Calculated properties

formula & symmetry & case & functional & remark & result \\
\hline
dissociation of adsorbed SiH$_{2}$I$_{2}$ into adsorbed SiH$_{2}$I and adsorbed I on Ni-terminated δ-Ni$_{2}$Si(100), axes ordered b < a < c, at a CH$_{2}$CHCH$_{2}$ precoverage of 2.9 nm⁻² & - & surface cell area 1.05 nm² & harmonic transition-state theory on rev-vdW-DF2 & this method missed its lab check on clean surfaces' barriers; the layer rearranges into a higher form than its reference, and a lower one may exist; it may split as it lands; the barrier may be too high, as the path starts above the reactants' lowest state; the saddle has no imaginary mode on a rigid slab; the barrier may be too low, as DFT didn't follow the whole path & log10 of the forward rate constant in s⁻¹ (200 °C) 2.5; log10 of the forward rate constant in s⁻¹ (300 °C) 4.2; log10 of the forward rate constant in s⁻¹ (400 °C) 5.4 \\
amorphous In-Ga-Zn oxide (In:Ga:Zn = 1:3:6) & - & O atom (bonded to 1 Ga and 3 Zn; 3.55 Å from the defect) at an O vacancy holding two H (charge +2; as one H on metal and a hydroxyl; the missing O was bonded to 4 Zn; nearest metals Zn at 1.8 Å, Zn at 2.1 Å, Zn at 2.7 Å, Zn at 2.9 Å and Ga at 3.5 Å) & DFT-r2SCAN & not checked against measurements; a learned potential made the glass; without the cell's charged background, about 0.2 eV higher per unit of positive charge; with the core hole its sign may differ & initial-state O 1s binding-energy shift (relative to its element's mean in the defect-free film) 0.57 eV; initial-state O 1s binding-energy shift (relative to the same atom without the defect) -0.17 eV \\
reaction Ti(N(CH3)2)Cl2* → Ti(N(CH3)2)Cl* + Cl* on Si/Ti-terminated C54-TiSi2(131) (axes a < b < c) & - & - & rev-vdW-DF2 & - & Ti-Cl distance in the transition state (breaking bond) 3.93 Å; magnitude of the transition state's imaginary frequency (rigid slab) 45 cm-1; net Bader charge on the adsorbate in the transition state -0.29 e; zero-point correction to the forward barrier -0.02 eV \\
interstitial H near the interface of amorphous SiO2 on monolayer MoS2 & - & 0.4 Å into the monolayer MoS2 from interface 1, bonded to 1 O at charge +1, bonded to 1 H at charge -1 & HSE06+D3(BJ) & one site in one model; includes a wider rearrangement of the stack; the defect moves or rebonds away from this site; its depth differs with its charge; this method missed its lab check; includes rebonding & mass-weighted displacement ΔQ between the charge states (+1/-1) 9.4 amu^½ Å \\
α-gallium oxide & R$\bar{3}$c & Mg at an interstitial site ($\mathrm{Mg_{i}}$), defect charge of +2 & DFT-PBEsol & - & distance from Mg to O (the 6 nearest O) 2.01 Å; stretching force constant between Mg and O (the 6 nearest O) 4.2 eV/Å²; distance from Mg to Ga (the 2 nearest Ga) 2.38 Å; stretching force constant between Mg and Ga (the 2 nearest Ga) 8.5 eV/Å² \\
CH$_{3}$F adsorbate on NiAl(100), Al-terminated & - & - & rev-vdW-DF2 & this method missed its lab check on binding energies & harmonic free energy of adsorption at 10 Pa (200 °C) 0.66 eV; harmonic free energy of adsorption at 10 Pa (300 °C) 0.87 eV; harmonic free energy of adsorption at 10 Pa (400 °C) 1.07 eV \\
pristine m-ZrO$_{2}$($\bar{1}$11) & - & ordered monolayer of the carboxylic acid C13H10O2 (R-COOH → RCOO* + H*, R = biphenyl-4-yl, H* on a surface anion), surface density 2.25 molecules per nm², 1 in each cell & rev-vdW-DF2 & this kind of calculation missed its lab check; such tilts were far too large & tilt of the tails from the surface normal 58 degrees \\
nitrogen vacancy with an added hydrogen atom near the interface of Si$_{3}$N$_{4}$ deposited on the polar faces of GaN & - & 1.2 Å inside the a-Si$_{3}$N$_{4}$ layer, measured from interface 1 with the Ga-face (0001) of GaN & HISS & one site in one model; a metastable level in HSE06; the same calculation in HSE06 missed its lab check & transition level above valence band of GaN (+1/0) 2.29 eV \\